DFT results

Compound  Symmetry  System  Method  Remark  Result
Li2MgSe2  P42/nmc  -  r2SCAN+rVV10  -  formation energy -1.38 eV per atom
Ni<sub>2</sub>MgSi<sub>2</sub>  P-3m1  (11-20) face  r²SCAN  on (11−20), nearest to Ni  barrier to splitting gaseous H2 in r2SCAN 0.23 eV
Ir<sub>2</sub>Pb<sub>3</sub>Te<sub>3</sub>  R-3  -  r2SCAN+rVV10  -  magnetic moment 0.00 μB per atom
Sn<sub>5</sub>Al<sub>3</sub>Ir<sub>8</sub>Ta<sub>8</sub>Li<sub>3</sub>  R3m  -  r²SCAN  -  magnetic moment 0.00 μB per atom
Cd<sub>2</sub>Hg<sub>2</sub>TeSe<sub>3</sub>  P-4m2  (110) face  r2SCAN+rVV10  -  surface energy 0.36 J/m²
AgGe<sub>3</sub>Te<sub>4</sub>  Pm  -  r2SCAN+rVV10  -  density 6.75 g/cm³; energy above competing phases 27 meV/atom; cohesive energy 3.21 eV/atom; states at Fermi level 0.34 per eV per atom
K5In4I9  I4/mmm  -  r2SCAN+rVV10  -  shear modulus 7 GPa; Young's modulus 17 GPa
Sn<sub>4</sub>Cu<sub>4</sub>Ti<sub>3</sub>  I-42m  (112) face  r²SCAN  may be polar  surface energy 1.38 J/m²
TcBi<sub>31</sub>As<sub>16</sub>S<sub>32</sub>  Pm  -  r2SCAN+rVV10  -  volume 25.5 Å³ per atom
perovskite NdCuO3  Pnma  -  r²SCAN  -  bulk modulus 168 GPa
BeTi<sub>47</sub>Ge<sub>48</sub>  Pm  -  r²SCAN  -  volume 16.0 Å³ per atom
MgCaCl<sub>4</sub>  P2/m  -  HSE06  -  calculated band gap 6.26 eV
Sn<sub>4</sub>Nb<sub>6</sub>Hf<sub>4</sub>CaC<sub>8</sub>  P2/m  -  r²SCAN  -  magnetic moment 0.00 μB per atom
GeV<sub>2</sub>F<sub>12</sub>  R-3  -  r2SCAN+U+rVV10  -  volume 11.9 Å³ per atom
SrBa<sub>3</sub>Ge<sub>2</sub>  P-62m  -  r²SCAN  -  formation energy -0.61 eV per atom
Zr<sub>6</sub>GeSb  P-4  (120) face  r²SCAN  perhaps lowered by a distortion  surface energy 1.62 J/m²
Hf<sub>3</sub>In<sub>4</sub>O<sub>12</sub>  P-1  carriers: electrons  HSE06 with spin-orbit coupling where it matters, over all directions  -  electron effective mass 0.36 electron masses
Sr<sub>2</sub>Si<sub>3</sub>O<sub>8</sub>  P2<sub>1</sub>/c  -  r²SCAN  -  formation energy -3.14 eV per atom
Ti<sub>17</sub>GaO<sub>36</sub>  I-4m2  -  r²SCAN  -  density 3.94 g/cm³; energy above competing phases 32 meV/atom; cohesive energy 6.61 eV/atom; states at Fermi level 0.27 per eV per atom
ZnIr  P-6m2  -  PBEsol  -  calculated band gap 0.00 eV
TaSnMg<sub>4</sub>N<sub>6</sub>  C2  (10-1) face  r²SCAN  -  surface energy 0.96 J/m²
AlIn<sub>4</sub>SbAs<sub>4</sub>  I-4  (120) face  r²SCAN  -  surface energy 0.58 J/m²
lanthanum tungsten nitride  C2/c  (22-1) face  r²SCAN  -  surface energy 1.21 J/m²
Pd<sub>2</sub>Ir<sub>3</sub>Ta  P-3m1  -  r²SCAN  -  formation energy -0.47 eV per atom
ZnMgTlLiS<sub>4</sub>  I-4  -  r2SCAN+rVV10  -  magnetic moment 0.00 μB per atom
Cu2HgGeSe3S  Cm  -  HSE06  -  magnetic moment 0.00 μB per atom
Be<sub>2</sub>HgTe<sub>3</sub>  Pmn2<sub>1</sub>  -  r2SCAN+rVV10  -  calculated band gap 1.16 eV
TaHfSiBO<sub>8</sub>  I-4m2  -  r²SCAN  -  density 7.44 g/cm³; energy above competing phases 81 meV/atom; cohesive energy 7.10 eV/atom
ReTa<sub>2</sub>B<sub>2</sub>  Pmmn  -  PBEsol  -  magnetic moment 0.00 μB per atom
LaCuO3  R-3c  (12-32) surface  r²SCAN  -  surface energy 1.39 J/m²
Zr<sub>11</sub>Hg<sub>4</sub>N<sub>10</sub>  P-3m1  -  r²SCAN  -  elongation of the equilibrium shape 1; flatness of the equilibrium shape 4.35; share of the equilibrium shape on its main form of face 70 %; mean surface energy of the equilibrium shape 0.76 J/m²; formation energy of a 5 nm particle -1.435 eV per atom; sphericity of the equilibrium shape 0.63
InMo<sub>2</sub>Ti  P4/nmm  -  r²SCAN  -  density 8.24 g/cm³; energy above competing phases 115 meV/atom; cohesive energy 4.66 eV/atom; states at Fermi level 0.64 per eV per atom